Computed values

Formula; Case; Functional; Remark; net magnetic moment of the defect with charge +7 [Bohr magnetons]
beta-Ga2O3; Si_{Ga}–S_{O} center; HSE06 hybrid DFT; "S_O–Si_Ga(+7) may not be converged; the host may rearrange around S_O–Si_Ga(+7)"; 0